PBE0-1/3 run on cubic Ca3SnSe4 (space group Pm-3m, cubic) (remark: doubtful: it includes the strain energy of another functional's geometry) finished: energy of mixing from SnSe and CaSe in the Fm-3m structure = 53.40 meV/atom
r2SCAN run on trigonal BaSrZn2SiAl (space group P3m1, trigonal) finished: formation energy = -0.35 eV per atom
SCAN run on monoclinic Hf4S5Te3 (space group Pm, monoclinic), uniaxially strained by +0.8% along [100] finished: density of states within about 0.4 eV of the Fermi level = 0.129 states/eV per atom
LDA run on rhombohedral WVTe4 (space group R3m, rhombohedral) finished: largest spin moment on one atom = 1.024 μB
HSE06 run on rhombohedral Pb5SSe2Te2 (space group R3m, rhombohedral) finished: calculated smallest direct gap = 0.970 eV, hole mass (harmonic mean over directions) = 0.136 m_e
HSE06 run on orthorhombic Sr2IrCuN2 (space group Pmmm, orthorhombic) finished: volume = 18.1 Å³ per atom
r2SCAN run on orthorhombic KCd2InTe2Se2 (space group Fmm2, orthorhombic) finished: density = 4.836 g/cm³, mean distance to the nearest neighbour = 2.724 Å, lattice constant a = 9.229 Å, lattice constant b = 10.32 Å, lattice constant c = 11.41 Å, mean distance from Se to its 3 nearest neighbours = 2.667 Å
rev-vdW-DF2 run on trigonal GaAl3P3Sb (space group P3m1, trigonal) finished: shear modulus (Hill average) = 38.74 GPa, Young's modulus (Hill average) = 98.01 GPa, elastic constant C11 = 123.5 GPa, elastic constant C12 = 47.15 GPa, elastic constant C13 = 32.71 GPa, elastic constant C33 = 153.8 GPa
r2SCAN run on AgSc2AsSe2 (space group I-4m2), on the lattice of AgGa2AsSe2 finished: lowest optical phonon at the zone centre (negative if imaginary) = -45.73 cm⁻¹, mean electronic relative permittivity = 7.492, long-wavelength refractive index (mean over directions) = 2.737
BEEF-vdW run on monoclinic GaIn3As2PSb (space group Pm, monoclinic) finished: volume = 29.6 Å³ per atom
PBEsol run on periclase (magnesium monoxide), uniaxially strained by +0.5% along [111] finished: energy relative to the unstrained cell = 0.229 meV/atom, uniaxial stress, positive in tension = 1.656 GPa
HSEsol run on hexagonal ZrAuAl (space group P6_3/mmc, hexagonal), uniaxially strained by +1.5% along [11-20] finished: density of states within about 0.2 eV of the Fermi level = 0.519 states/eV per atom, energy relative to the unstrained cell = 3.048 meV/atom, uniaxial stress, positive in tension = 2.939 GPa